transition state of the gas-phase protolysis Zr(N(CH3)2)4 + N2H4 → Zr(N(CH3)2)3(NH2NH) + HN(CH3)2, singlet-state reaction by ωB97X-D3(BJ) -> H-N distance (forming bond) 1.36 Å, H-N Mayer bond order (forming bond) 0.38